DFT results

An O atom (bonded to 3 In and 1 Zn; 3.17 Å from the defect) at an O vacancy holding two H (charge 0; as two H on metals; the missing O was bonded to 2 In and 1 Zn; nearest metals In at 2.0 Å, In at 2.4 Å, Zn at 3.2 Å, Ga at 3.3 Å and Ga at 3.6 Å) in amorphous InGaZnO4 was studied in DFT (r2SCAN) (remark: not checked against measurements; a learned potential made the glass; with the core hole its sign may differ), where its initial-state contribution to the O 1s binding energy shift from the average over O atoms in the defect-free film equals 0.16 eV and its initial-state contribution to the O 1s binding energy shift, referenced to the same atom with no defect present equals 0.16 eV.